Computed values

We ran GGA-PBEsol on a Pb3Se2Te(11-20) slab in P-3m1 (8.8-Å-thick slab) and found that its electron affinity is 3.84 eV.

When a two-dimensional crystal of Sb2SeTe2 in C2/m (1-layer) is calculated with DFT-LDA, the electron affinity is 4.50 eV.